DFT results

## YLaO2 [P4mm]
r²SCAN results
average surface energy of the equilibrium crystal shape: 0.72 J/m2
equilibrium crystal shape (ECS) flatness: 1.22
Wulff shape elongation: 1
formation energy at a particle size of 5 nm: -2.968 eV per atom

## Sn3Cu4Sb [P3m1]
r²SCAN+rVV10 results
remark: with most of the surface rearranged
average surface energy of the equilibrium crystal shape: 0.67 J/m2
surface area fraction of the dominant form on the equilibrium crystal shape: 49 %
equilibrium crystal shape (ECS) flatness: 2.1
Wulff shape elongation: 1
Wulff crystal sphericity: 0.84
formation energy at a particle size of 5 nm: 0.146 eV per atom